Compound & Symmetry & Theory & Compression modulus [GPa] \\
\hline
cubic KInSn & #216 & PBEsol & 26 \\
orthorhombic ZnIn2Se4 & #40 & PET-OMAD-S+D3(BJ) (machine-learned potential) & 40 \\